DFT results

| Formula | System | Method | Remark | Energy relative to the polar o-phase (Pca2_1) film [meV per formula unit] |
|---|---|---|---|---|
| tetragonal (P42/nmc) phase of Hf0.5Zr0.5O2 doped with Al on 6.25% of cation sites, with 1.56% of the O sites vacant for charge compensation | coherent with the (111) plane of the polar phase at -2% biaxial strain, in its own most stable orientation, one SQS supercell (Hf15Zr15Al2O63) | r²SCAN+rVV10 | this method missed its lab check; the polar phase is strongly distorted; the tetragonal cell is distorted, and is tetragonal only on average | -13.6 |
| polar orthorhombic (Pca21) ZrO2 with Al on 6.25% of the cation sites and compensating vacancies on 1.56% of the O sites | coherent with the (111) plane of the polar phase at -1% biaxial strain, in its own most stable orientation, one SQS supercell (Zr30Al2O63) | r²SCAN+rVV10 | not checked against measurements; the polar phase is strongly distorted; the best-oriented polar phase is strongly distorted | 0.0 |
| polar orthorhombic (Pca21) ZrO2 with Y on 6.25% of the cation sites and compensating vacancies on 1.56% of the O sites | coherent with the (111) plane of the polar phase at -2% biaxial strain, in its own most stable orientation, one SQS supercell (Zr30Y2O63) | HSE06 on r²SCAN+rVV10 geometries | not checked against measurements | -0.5 |
| titanium-doped ZrO2 in the polar Pca2_1 phase, Ti on 6.25% of cation sites | coherent with the (111) plane of the polar phase at -1% biaxial strain, in its own most stable orientation, one SQS supercell (Zr30Ti2O64) | DFT-r2SCAN | not checked against measurements | 0.0 |
| tetragonal (P42/nmc) phase of Hf0.5Zr0.5O2 doped with Gd on 6.25% of cation sites, with 1.56% of the O sites vacant for charge compensation | coherent with the (111) plane of the polar phase at -1% biaxial strain, in its own most stable orientation, one SQS supercell (Hf15Zr15Gd2O63) | DFT-PBEsol | the same calculation in r2SCAN+rVV10 missed its lab check | 9.7 |
| antipolar orthorhombic (Pbca) Hf0.5Zr0.5O2 with Sc on 6.25% of the cation sites and compensating vacancies on 1.56% of the O sites | clamped to the polar phase's (111) plane at +1% biaxial strain, in its own lowest orientation, one quasi-random Hf15Zr15Sc2O63 cell | DFT-PBEsol | not checked against measurements | -8.6 |
| t-phase ZrO2 (space group P42/nmc) with 6.25 cation% Ge | coherent with the (001) plane of the polar phase at -1% biaxial strain, in its own most stable orientation, one SQS supercell (Zr30Ge2O64) | HSE06 on r²SCAN+rVV10 geometries | the same calculation in r2SCAN+rVV10 missed its lab check | -12.6 |
| tetragonal (P42/nmc) ZrO2 | clamped to the polar phase's (111) plane at -2% biaxial strain, in its own lowest orientation | DFT-PBEsol | the same calculation in r2SCAN+rVV10 missed its lab check | 7.7 |
| polar orthorhombic (Pca21) HfO2 with Ca on 3.12% of the cation sites and compensating vacancies on 1.56% of the O sites | coherent with the (111) plane of the polar phase at -2% biaxial strain, in its own most stable orientation, one SQS supercell (Hf31CaO63) | DFT (LDA) | not checked against measurements | 0.0 |
| m-Hf0.5Zr0.5O2 (space group P21/c) with uncompensated oxygen vacancies at 1.56% of oxygen sites | coherent with the (001) plane of the polar phase at -2% biaxial strain, in its own most stable orientation, one SQS supercell (Hf16Zr16O63) | DFT-r2SCAN | not checked against measurements | -40.4 |
| O-deficient, Ca-doped monoclinic Hf0.5Zr0.5O2 (P21/c), 3.12% of cation sites holding Ca and 1.56% of O sites empty for charge neutrality | coherent with the (001) plane of the polar phase at -1% biaxial strain, in its own most stable orientation, one SQS supercell (Zr16Hf15CaO63) | DFT-PBEsol | not checked against measurements | -38.4 |
| HfO2 (Pbcn, SG 60) with aluminum at 6.25% of cation sites, charge neutrality being kept by oxygen vacancies at 1.56% of oxygen sites | coherent with the (001) plane of the polar phase at -1% biaxial strain, in its own most stable orientation, one SQS supercell (Hf30Al2O63) | HSE06 on r²SCAN+rVV10 geometries | not checked against measurements | -18.8 |
| ZrO2 in the antipolar Pbca structure, dual-substituted on the cation sublattice with 6.25% Y and 6.25% Ta | coherent with the (001) plane of the polar phase at 0% biaxial strain, in its own most stable orientation, one SQS supercell (Zr28Y2Ta2O64) | DFT-r2SCAN | not checked against measurements | -8.9 |
| cerium-doped ZrO2 in the polar Pca2_1 phase, Ce on 6.25% of cation sites | coherent with the (001) plane of the polar phase at +1% biaxial strain, in its own most stable orientation, one SQS supercell (Zr30Ce2O64) | DFT-PBEsol | not checked against measurements | -3.9 |
| monoclinic (P21/c) HfO2 with Ba on 3.12% of the cation sites and compensating vacancies on 1.56% of the O sites | clamped to the polar phase's (111) plane at 0% biaxial strain, in its own lowest orientation, one quasi-random Hf31BaO63 cell | r²SCAN+rVV10 | not checked against measurements; the monoclinic phase is strongly distorted | 55.3 |
| tetragonal (P42/nmc) Hf0.5Zr0.5O2 with Ge on 6.25% of the cation sites | clamped to the polar phase's (111) plane at 0% biaxial strain, in its own lowest orientation, one quasi-random Hf15Zr15Ge2O64 cell | r²SCAN+rVV10 | this method missed its lab check | 5.1 |